Computed values

monoclinic HfO2(-111) chlorinated to 2.3 Cl/nm² at terminal sites and 6.9 Cl/nm² at bridging sites, reaction Cl* + Hf(OtBu)4 → OtBu* + HfCl(OtBu)3 (Hf(OtBu)4 = tetrakis(tert-butoxo)hafnium), 1.31 nm² supercell by r²SCAN+rVV10 (remark: crowded by its periodic images; includes the strain of a crowded layer) => q_B(reacting Cl, TS) from Bader charge analysis -0.72 e, q_B(reacting O, TS) from Bader charge analysis -1.20 e
clean (100) surface of TiN, reaction [C6H5N]H* + InCp → [C6H5N]In* + CpH (InCp = (cyclopentadienyl)indium) at a full inhibitor layer of aniline (bound by aniline → C6H6N* + ½ H2; 4.5 per nm²), less one molecule per cell,, 1.78 nm² slab cell, gas phase at 10 Pa by transition-state theory on rev-vdW-DF2//r²SCAN+rVV10 (remark: not checked against measurements; its electronic state is in doubt; with estimated vibrations) => Arrhenius parameter E_a for the rate constant from the adsorbed state at 250 °C 1.42 eV, log10 of the first-order rate constant for reaction of the adsorbed species, in s⁻¹, at 250 °C -1.2
clean Rh(111) surface, bis(ethylcyclopentadienyl)ruthenium adsorbed on a full inhibitor layer of (dimethylamino)trimethylsilane (bound by SiMe3(NMe2) → SiC5H14N* + ½ H2; 2.0 per nm²), less one molecule per cell,, 0.99 nm² supercell by transition-state theory on rev-vdW-DF2//r²SCAN+rVV10 (remark: not checked against measurements; crowded by its periodic images; its electronic state is in doubt; r2SCAN+rVV10's magnetism here may be an artefact; with estimated vibrations) => Arrhenius E_des for intact molecular desorption at 250 °C 0.84 eV, common logarithm of k_des in s⁻¹ for the molecularly adsorbed species leaving intact at 150 °C 8.2, common logarithm of k_des in s⁻¹ for the molecularly adsorbed species leaving intact at 250 °C 10.2, common logarithm of k_des in s⁻¹ for the molecularly adsorbed species leaving intact at 350 °C 11.4
clean Ru(0001) surface, reaction Ru(tmm)(CO)3 → C7H5O3Ru* + H* (by C-H scission; Ru(tmm)(CO)3 = tricarbonyl(trimethylenemethane)ruthenium) at a full inhibitor layer of diethyl disulfide (bound by Et2S2 → 2 C2H5S*; 2.5 per nm²), 1.57 nm² supercell by optB88-vdW//r²SCAN+rVV10 (remark: not checked against measurements; the inhibitors move aside, over an unknown barrier) => ΔE_rxn (separated reactants → adsorbed products) 0.06 eV
clean W(110) surface, reaction [C8H17S]* + Hf(NMe2)4 → NMe2* + [C8H17S]Hf(NMe2)3 (Hf(NMe2)4 = tetrakis(dimethylamido)hafnium) at a full inhibitor layer of 1-octanethiol (bound by OctSH → C8H17S* + ½ H2; 6.1 per nm²), 1.48 nm² supercell by rev-vdW-DF2//r²SCAN+rVV10 (remark: not checked against measurements; an inhibitor lifts off the surface, over an unknown barrier; from a constrained structure, not a true saddle) => transition-state energy relative to the separated reactants 10.41 eV, E_a from the adsorbed state 10.85 eV
clean Cu(111) surface, reaction Ru(tmm)(CO)3 → Ru(tmm)(CO)2* + CO* (Ru(tmm)(CO)3 = tricarbonyl(trimethylenemethane)ruthenium) at a full inhibitor layer of benzenethiol (bound by PhSH → C6H5S* + ½ H2; 5.4 per nm²), 1.48 nm² slab cell, gas phase at 10 Pa by transition-state theory on rev-vdW-DF2//r²SCAN+rVV10 (remark: not checked against measurements; a surface atom is drawn up, over an unknown barrier; from a constrained structure, not a true saddle; the final products' energy is unknown; with estimated vibrations) => log10 of the net rate per site in s⁻¹ at 150 °C, for this reaction in the absence of competing ones -31.9, log10 of the net rate per site in s⁻¹ at 250 °C, for this reaction in the absence of competing ones -26.0, log10 of the net rate per site in s⁻¹ at 350 °C, for this reaction in the absence of competing ones -22.0
amorphous SiO2 with 4.1 OH per nm², reaction O-[C3H9Si]* + LaCp3 → O-La(C5H5)2* + [C3H9Si]C5H5 (LaCp3 = tris(cyclopentadienyl)lanthanum) at a full inhibitor layer of (dimethylamino)trimethylsilane (bound by SiMe3(NMe2) + H* → SiC3H9* + C2H7N; 2.8 per nm²), less one molecule per cell,, 1.45 nm² cell by r²SCAN+rVV10 (remark: not checked against measurements; one patch of a glass that a learned potential made; the slab has a lower form) => transition-state energy relative to the separated reactants 2.14 eV, E_a from the adsorbed state 3.16 eV, ΔE_rxn (separated reactants → adsorbed products) 0.75 eV, reaction energy to the fully separated products, referenced to the separated reactants 0.61 eV
a-MoO3 with 4.1 OH/nm² (Mo native oxide model), reaction O-[C6H11]* + Ru(EtCp)2 → O-Ru(EtCp)* + [C6H11]EtCp (Ru(EtCp)2 = bis(ethylcyclopentadienyl)ruthenium) at a full inhibitor layer of 3-hexyne (bound by hexyne + H* → C6H11*; 2.7 per nm²), less one molecule per cell,, 1.46 nm² supercell by r²SCAN+rVV10 (remark: one patch of a glass that a learned potential made) => transition-state C–C distance between the reacting atoms 2.22 Å, TS bond length of the reacting Ru–O pair 2.12 Å, TS bond length of the reacting C–O pair 1.36 Å, shortest of the 5 reacting Ru–C distances at the transition state 2.16 Å, transition-state Ru···C separation, maximum of 5 reacting pairs 2.97 Å
β-Si3N4(0001) with 6.0 OH and 6.0 NH per nm², carrying the product of O-H* + RuCp2 → O-Ru(C5H5)* + CpH, reaction Ru(C5H5)* + H2 → RuH(C5H5)* + H* (with that H on an atom that held the fragment), 1.50 nm² supercell by HSE06-D3(BJ)//r²SCAN+rVV10 (remark: not checked against measurements; a higher saddle may lie on the way; an unconfirmed saddle; the slab has a lower form) => E_a from the adsorbed state 1.03 eV, transition-state energy relative to the separated reactants 0.39 eV
bare cubic TaN(100), distorted, reaction Hacac → acac* + H* (by O-H scission, with the H going to the surface's N; Hacac = acetylacetone (enol)), 1.54 nm² cell by rev-vdW-DF2//r²SCAN+rVV10 (remark: r2SCAN+rVV10 missed its lab check on barriers; a lower path may exist; a structure isn't fully relaxed; its electronic state is in doubt; the ideal slab's distortion is peculiar to this cell) => E_a from the adsorbed state 1.45 eV, transition-state energy relative to the separated reactants -1.57 eV
hydroxylated rutile SnO2(110), with 4.7 terminal OH and 4.7 bridging OH per nm², reaction O-H* + RuO4 → O-RuO3(OH)*, 1.29 nm² supercell by rev-vdW-DF2//r²SCAN+rVV10 (remark: r2SCAN+rVV10 missed its lab check on barriers; sensitive to the slab's thickness) => E_a from the adsorbed state 1.09 eV, transition-state energy relative to the separated reactants 0.74 eV
a-InGaZnO4 with an OH site density of 6.9 sites/nm², reaction HfCp(NMe2)3 → Hf(C5H5)(NMe2)2* + NMe2* (with further changes of bonds; HfCp(NMe2)3 = (cyclopentadienyl)tris(dimethylamido)hafnium), 1.16 nm² supercell by optB88-vdW//r²SCAN+rVV10 (remark: not checked against measurements; one patch of a glass that a learned potential made; other bonds change too; the slab has a lower form) => ΔE_rxn (separated reactants → adsorbed products) -1.66 eV